Compound	Space group	Case	Theory	Remark	Result
rutile VO2	P42/mnm	Co substituting for V, 25% Co	GGA-PBEsol	-	DOS near E_F (about ±0.4 eV) 0.517 states/eV per atom; spin polarization P close to the Fermi level 28.13 %; net μ_spin per cell 0.970 μ_B; maximum local spin moment 0.356 μ_B
orthorhombic TaNbCo	Fmmm	-	GGA-PBEsol	-	DOS near E_F (about ±0.4 eV) 0.963 states/eV per atom
tetragonal Pd9Ni2Te	P4/mmm	-	DFT-LDA	-	DOS near E_F (about ±0.4 eV) 1.401 states/eV per atom; spin polarization P close to the Fermi level -23.49 %; maximum local spin moment 0.602 μ_B
tetragonal Ca2AgAl7	P4mm	-	HISS	-	DOS near E_F (about ±0.4 eV) 0.189 states/eV per atom
hexagonal Mg5Ni	P-62m	Co on the Ni site, 1 in 6	PBEsol+SOC	-	DOS near E_F (about ±0.4 eV) 0.506 states/eV per atom; maximum local spin moment 0.954 μ_B; maximum magnitude of the site-projected orbital moment 0.129 μ_B
tetragonal Cs2ZnF5	P4/mmm	neutral H in an interstitial position, 32-atom cell	HISS	doubtful: the average over energy may be far from the value at the Fermi level itself, and can even change the other way	DOS near E_F (about ±0.4 eV) 0.342 states/eV per atom
triclinic Sn3Si4C3	P1	neutral O in an interstitial position, 30-atom cell	AM05	-	DOS near E_F (about ±0.4 eV) 0.172 states/eV per atom
Pd3Au4Bi	I4/mmm	Pt substituting for Pd (next to 8 Au and 4 Pd), 1 in 15	GGA-PBEsol	-	DOS near E_F (about ±0.4 eV) 0.469 states/eV per atom
tetragonal Fe2Rh8Zn2Sn3Pb	I4/mmm	-	r2SCAN meta-GGA	-	DOS near E_F (about ±0.4 eV) 0.491 states/eV per atom; spin polarization P close to the Fermi level -44.21 %; highest phonon frequency at q = 0 for the cell used in the calculation 221.2 cm-1; maximum local spin moment 3.418 μ_B; mixing energy relative to FeRh4ZnPb2 and FeRh4ZnSn2 in the P4/mmm structure 3.523 meV atom⁻¹
tetragonal AgCr4MnSe8	I-4m2	Cl on the Se site (next to 3 Cr and 1 Mn), 1 in 16	TM	-	DOS near E_F (about ±0.4 eV) 0.208 states/eV per atom; spin polarization P close to the Fermi level 85.17 %; net μ_spin per cell 33 μ_B; maximum local spin moment 4.281 μ_B
orthorhombic B5N4As	Imm2	Zn on the B site (next to 3 N), 10% Zn	HSE06 hybrid DFT	-	DOS near E_F (about ±0.4 eV) 0.018 states/eV per atom
tetragonal YPt3As	I4mm	Ni on the Pt site (8-fold site), 1 in 15	HSE06 hybrid DFT	-	DOS near E_F (about ±0.4 eV) 0.357 states/eV per atom
MgAu6Ag	P-6m2	neutral Au vacancy (site 1 of 2), 24-atom cell	r2SCAN meta-GGA	-	DOS near E_F (about ±0.4 eV) 0.257 states/eV per atom
orthorhombic TiAuZnGa	Pmmm	neutral Au vacancy, 32-atom cell	HSE06 hybrid DFT	-	DOS near E_F (about ±0.4 eV) 0.482 states/eV per atom
tetragonal Ti2Ni2Sn	P42/mnm	-	GGA-PBEsol	-	DOS near E_F (about ±0.4 eV) 0.611 states/eV per atom
rhombohedral VCo2Si3	R3m	Pt on the Co site (next to 7 Si and 1 V), 1 in 8	DFT-LDA	-	DOS near E_F (about ±0.4 eV) 0.359 states/eV per atom
orthorhombic Sr4PdZn3	Pmm2	-	vdW-DF3-opt1	-	DOS near E_F (about ±0.4 eV) 0.697 states/eV per atom
Ti2TaGe	P4/mmm	In substituting for Ge, 1 in 8	HSE03	-	DOS near E_F (about ±0.4 eV) 0.662 states/eV per atom
Be7FeCu8	Fd-3m	far pair	LAK	-	DOS near E_F (about ±0.4 eV) 0.320 states/eV per atom; spin polarization P close to the Fermi level -22.93 %; net μ_spin per cell 6.074 μ_B; maximum local spin moment 2.998 μ_B
Hf6PtBi	Pm-3	neutral Bi-on-Hf antisite, 32-atom cell	HSE06 hybrid DFT	-	DOS near E_F (about ±0.4 eV) 0.604 states/eV per atom
rhombohedral Sc4AuZnGa2	R-3m	-	GGA-PBEsol	-	DOS near E_F (about ±0.4 eV) 0.720 states/eV per atom
CaCuPtGe2	I-4m2	Sr substituting for Ca, 1 in 5	GGA-PBEsol	-	DOS near E_F (about ±0.4 eV) 0.444 states/eV per atom
monoclinic LaZrTaN3	P21/m	P on the N site (4-fold site), 1 in 12	optPBE-vdW	-	DOS near E_F (about ±0.4 eV) 0.340 states/eV per atom
triclinic Ta3Mo	P-1	neutral Ta-on-Mo antisite, 32-atom cell	r2SCAN+SOC	-	DOS near E_F (about ±0.4 eV) 1.042 states/eV per atom
rhombohedral Ti4W4C5	R3m	O on the C site (site 2 of 3), 1 in 10	r2SCAN meta-GGA	-	DOS near E_F (about ±0.4 eV) 0.480 states/eV per atom
hexagonal MoPt3Ni3	P63/m	Zn on the Ni site, 1 in 12	HSE06 hybrid DFT	-	DOS near E_F (about ±0.4 eV) 0.542 states/eV per atom
La3TiBi5	P63/mcm	Ca substituting for La, 1 in 12	GGA-PBEsol	-	DOS near E_F (about ±0.4 eV) 0.411 states/eV per atom
rhombohedral SrMgNiGa	R3m	-	HISS	-	DOS near E_F (about ±0.4 eV) 0.461 states/eV per atom
NbWMoSe6	Cm	As substituting for Se (site 3 of 6), 1 in 18	rev-vdW-DF2	-	DOS near E_F (about ±0.4 eV) 0.419 states/eV per atom
tetragonal NbW5Mo2	I4/mmm	neutral Mo-on-Nb antisite, 32-atom cell	GGA-PBEsol	-	DOS near E_F (about ±0.4 eV) 0.474 states/eV per atom
monoclinic TaNb2Mo8	C2/m	-	GGA-PBEsol	-	DOS near E_F (about ±0.4 eV) 0.535 states/eV per atom
trigonal NaSr2Ta3O9	P-3m1	neutral Ta vacancy (site 1 of 2), 30-atom cell	HSE06 hybrid DFT	-	DOS near E_F (about ±0.4 eV) 0.251 states/eV per atom